Compound, System, Theory, Remark, "Energy difference from the wurtzite phase, E − E_wurtzite [meV per formula unit]"
"zb-AlN:In,La with In on 16.7% and La on 16.7% of cation sites", "zero stress, one Al32In8La8N48 special quasirandom structure (SQS)", HSE06 on r2SCAN+rVV10 geometries, not checked against measurements; sensitive to the k-mesh or electronic state, 34.2
"cubic rocksalt (B1) Al0.67Sc0.33N with calcium and titanium substituting 8.33% and 8.33% of the cations, respectively", "zero stress, one Al24Sc16Ti4Ca4N48 special quasirandom structure (SQS)", r2SCAN, the same calculation in r2SCAN+rVV10 missed its lab check, 94.3
"zb-AlN:Mg,Ge with Mg on 4.17% and Ge on 4.17% of cation sites", "zero stress, one Al44Mg2Ge2N48 special quasirandom structure (SQS)", r2SCAN+rVV10, not checked against measurements, 55.9
"cubic rocksalt (B1) AlN with lithium and hafnium substituting 4.17% and 8.33% of the cations, respectively", "zero stress, one Al42Hf4Li2N48 special quasirandom structure (SQS)", PBEsol, the same calculation in r2SCAN+rVV10 missed its lab check, 146.3
"zb-GaN:Ca,Ge with Ca on 25% and Ge on 25% of cation sites", "zero stress, one Ga24Ca12Ge12N48 special quasirandom structure (SQS)", PBEsol, not checked against measurements, 65.4
cubic rocksalt (B1) AlN with 25% dysprosium substitution on the cation sublattice, "zero stress, one Al36Dy12N48 special quasirandom structure (SQS)", PBEsol, the same calculation in r2SCAN+rVV10 missed its lab check, 282.2
"layered hexagonal (held flat) AlN with Mg on 12.5% of the cation sites and Zr on 12.5% of the cation sites, with the dopants filling adjacent basal planes in turn", "Al36Mg6Zr6N48 periodic cell, no epitaxial constraint, relaxed lattice", HSE06 on r2SCAN+rVV10 geometries, not checked against measurements, 160.9
"zb-GaN:Mg,Mo with Mg on 6.25% and Mo on 2.08% of cation sites", "zero stress, one Ga44Mg3MoN48 special quasirandom structure (SQS)", PBEsol, not checked against measurements, 6.2
"cubic rocksalt (B1) ZnO with lithium and yttrium substituting 4.17% and 4.17% of the cations, respectively", "zero stress, one Zn44Li2Y2O48 special quasirandom structure (SQS)", LDA, the same calculation in r2SCAN+rVV10 missed its lab check, 165.8
rock salt AlN with Zn on 16.7% of the cation sites and Ge on 16.7% of the cation sites, "stress-free, one quasi-random Al32Zn8Ge8N48 cell", LDA, the same calculation in r2SCAN+rVV10 missed its lab check, 403.9
layered hexagonal (held flat) ZnO with Li on 4.17% of the cation sites and Sc on 4.17% of the cation sites, "stress-free, one quasi-random Zn44Li2Sc2O48 cell", PBEsol, not checked against measurements, 94.0
zb-BeO:Zn with Zn on 33.3% of cation sites, "zero stress, one Be32Zn16O48 special quasirandom structure (SQS)", LDA, not checked against measurements, -4.0
"zb-AlN:Ga,Gd with Ga on 4.17% and Gd on 4.17% of cation sites", "zero stress, one Al44Ga2Gd2N48 special quasirandom structure (SQS)", PBEsol, not checked against measurements, 45.7
rock salt AlN with Ca on 25% of the cation sites and Ge on 25% of the cation sites, "stress-free, one quasi-random Al24Ca12Ge12N48 cell", HSE06 on r2SCAN+rVV10 geometries, the same calculation in r2SCAN+rVV10 missed its lab check, 386.2
"layered hexagonal phase of ZnS with a magnesium cation fraction of 8.33%, constrained to stay flat", "zero stress, one Zn44Mg4S48 special quasirandom structure (SQS)", LDA, not checked against measurements, 331.4
"zb-AlN:Zn,Sn with Zn on 12.5% and Sn on 12.5% of cation sites", "zero stress, one Al36Zn6Sn6N48 special quasirandom structure (SQS)", r2SCAN, not checked against measurements, 0.2
"cubic rocksalt (B1) AlN with magnesium and zirconium substituting 25% and 25% of the cations, respectively", "zero stress, one Al24Mg12Zr12N48 special quasirandom structure (SQS)", PBEsol, the same calculation in r2SCAN+rVV10 missed its lab check, -75.2
"zb-ZnO:Na,B with Na on 16.7% and B on 16.7% of cation sites", "zero stress, one Zn32Na8B8O48 special quasirandom structure (SQS)", r2SCAN+rVV10, not checked against measurements, 12.7
"cubic rocksalt (B1) ZnO with lithium and gallium substituting 25% and 25% of the cations, respectively", "zero stress, one Zn24Li12Ga12O48 special quasirandom structure (SQS)", r2SCAN+rVV10, this method missed its lab check, -2.0
"magnesium and germanium co-doped AlN, hexagonal BN-like polymorph with planarity enforced, 25% and 25% of cation sites respectively", "zero stress, one Al24Mg12Ge12N48 special quasirandom structure (SQS)", r2SCAN+rVV10, not checked against measurements, 265.2
layered hexagonal (held flat) AlN with Ga on 12.5% of the cation sites and Gd on 12.5% of the cation sites, "stress-free, one quasi-random Al36Ga6Gd6N48 cell", LDA, not checked against measurements, 226.5
rock salt GaN with Li on 8.33% of the cation sites and Zr on 16.7% of the cation sites, "stress-free, one quasi-random Ga36Zr8Li4N48 cell", HSE06 on r2SCAN+rVV10 geometries, the same calculation in r2SCAN+rVV10 missed its lab check, 521.6
"zb-AlN:Be,Zr with Be on 8.33% and Zr on 8.33% of cation sites", "zero stress, one Al40Be4Zr4N48 special quasirandom structure (SQS)", PBEsol, not checked against measurements, 42.7
sphalerite-type AlN with P on 2.08% of the anion positions, "Al48PN47 periodic cell, no epitaxial constraint, relaxed lattice", r2SCAN+rVV10, not checked against measurements, 44.9